Calculated properties

crystal & symmetry & case & functional & remark & result \\
\hline
F in place of one Si atom in the top plane of the Ru/Si-terminated CsCl-type RuSi(110) surface & - & F relaxes off the site & rev-vdW-DF2 & this method missed its lab check on pure metals & substitution energy ΔE$_{sub}$ (F source: HF gas minus 0.5 H$_{2}$, Si sink: solid Si) 1.42 eV; E$_{segr}$ from a like site at 4.2 Å depth to this site (negative if exothermic) -2.27 eV \\
C15 Ir$_{2}$Lu & - & relaxed using the r2SCAN functional & HSE06 + Boltzmann transport with a constant mean free path & the same calculation in r2SCAN missed its lab check; the mean Hall coefficient's sign depends on the scattering that is assumed & ordinary Hall coefficient for ω$_{cτ}$ ≪ 1 at 295 K (R$_{H}$ < 0 for electrons) 4.49 ×10⁻¹⁰ m³/C \\
N on O's site in amorphous In-Ga-Zn oxide (In:Ga:Zn = 1:3:2) & - & at an O site originally bonded to Ga at 1.79 Å, Zn at 1.94 Å, Zn at 2.10 Å, In at 2.41 Å, Fermi level at the conduction band minimum, against ½N2 and ½O2 & HSE06 & a learned potential made the glass; not checked against measurements, and a related check on crystals missed; one site in one model & ΔE$_{f}$ (charge -1) 3.87 eV \\
6-atom Pd cluster on the W(110) surface & - & unreacted adsorbed state & PBEsol & the same calculation in r2SCAN+rVV10 missed its lab check & energy of the heaped or upright form less the flat-lying form 1.86 eV \\
diamond cubic silicon & Fd$\bar{3}$m, #227 & Mo at a substitutional site, charge state 0, 2 unpaired spins, defect concentration 1e20 cm⁻³ & HSE06 (partly with r2SCAN force constants) + T-matrix and Boltzmann transport & the same calculation in r2SCAN missed its lab check; leaves out scattering by the defect's spin or reorientation; from a small supercell, whose images affect the defect strongly & average inverse relaxation time for phonon-defect scattering at 1 THz 0.35 ns⁻¹; average inverse relaxation time for phonon-defect scattering at 1.5 THz 2.8 ns⁻¹; average inverse relaxation time for phonon-defect scattering at 2 THz 33 ns⁻¹; average inverse relaxation time for phonon-defect scattering at 3 THz 78 ns⁻¹; average inverse relaxation time for phonon-defect scattering at 4 THz 150 ns⁻¹; average inverse relaxation time for phonon-defect scattering at 6 THz 120 ns⁻¹ \\
an isolated pair of neutral Mo and Tl atoms & - & lowest electronic state found, relative to the separate atoms & scalar-relativistic Hartree-Fock & not checked against measurements & interatomic potential at 0.4 Å 7788.2 eV; interatomic potential at 0.45 Å 5434.9 eV; interatomic potential at 0.5 Å 3888.4 eV; interatomic potential at 0.6 Å 2146.7 eV; interatomic potential at 0.7 Å 1256.6 eV; interatomic potential at 0.8 Å 748.9 eV \\
Co at the Mo(110)/TaN(0001) coincidence interface with Ta-terminated WC-type TaN & - & one impurity atom per 1.05 nm², near-coincidence match of 15:14 surface cells, in-plane rotation 0.4°, misfit accommodated by straining TaN 1.4% and -0.7% & r2SCAN & this method missed its lab check; an idealized interface, with no sites tried inside the TaN; the host has moments that may be an artifact & solute-induced change in the work of separation per solute atom in the Rice-Wang model, solute on the Mo side after fracture (negative = embrittling) -0.16 eV; areal change in interface separation energy caused by the solute, solute left on the Mo surface -0.02 J m⁻² \\
t-ZrO$_{2}$ (100) slab in vacuum (P42/nmc, 8 cation layers) & - & planes indexed in a 3.6 × 3.6 × 5.2 Å lattice, strained by -3% along both in-plane axes, bare surfaces & LDA on r2SCAN+rVV10 geometries & not checked against measurements; the film left that phase as it relaxed, and what it became depends on the search & surface excess energy per unit area, averaged over both sides and referenced to the equally strained crystal 1.671 J m⁻²; E − E$_{bulk}$(monoclinic P21/c, unstrained) 519.6 meV per cation; abs. face-to-face vacuum-level offset 0.00 eV \\
GaP(001)-2×2:H & - & neutral Si atom on Ga's site, one H adsorbed on each dimer, 1.18 nm² slab cell & r2SCAN+rVV10 & this method missed its lab check & segregation energy from the tenth atomic layer to the second atomic layer (negative if favourable) -0.31 eV; segregation energy from the tenth atomic layer to the fourth atomic layer (negative if favourable) -0.37 eV; segregation energy from the tenth atomic layer to the sixth atomic layer (negative if favourable) -0.05 eV; segregation energy from the tenth atomic layer to the eighth atomic layer (negative if favourable) -0.08 eV \\
metal-ferroelectric-metal stack of (001)-oriented Pca2_1 HfO$_{2}$ and Si-terminated WSi$_{2}$(001) at zero bias & - & 8 cation planes thick, tetragonal WSi2 strained to fit the film, abrupt single-domain model, polarization counted from cubic fluorite & r2SCAN+rVV10 & not checked against measurements & zero-field out-of-plane polarisation of the structure at the film centre, referenced to the cubic fluorite phase 62.3 μC/cm²; displacement field D in the middle of the film 64.0 μC/cm²; out-of-plane strain at the film center relative to bulk with the same in-plane lattice parameters -0.4 %; bulk-averaged out-of-plane polar cation–anion offset Δz$_{bulk}$ 0.29 Å \\
gas-phase ion-pair formation e⁻ + Ni(vtms)(CO)2 → Ni(vtms)(CO)⁻ + CO⁺ + e⁻ & - & vtms: vinyltrimethylsilane & ωB97M-V//ωB97X-D3(BJ) & not checked against measurements; the double hybrid and the other functionals disagree & 0 K thermochemical limit for the reaction 15.05 eV \\
the reaction CH3O* → HCHO* + H* on Si-terminated IrSi(011) (axes b < a < c) & - & - & harmonic transition-state theory on RPBE//rev-vdW-DF2 & - & log10 k$_{f}$(200 °C) in s⁻¹ -2.9; log10 k$_{f}$(300 °C) in s⁻¹ -0.3; log10 k$_{f}$(400 °C) in s⁻¹ 1.4; log10 of the reverse reaction rate per site in s⁻¹ at unit coverages and 300 °C 5.3 \\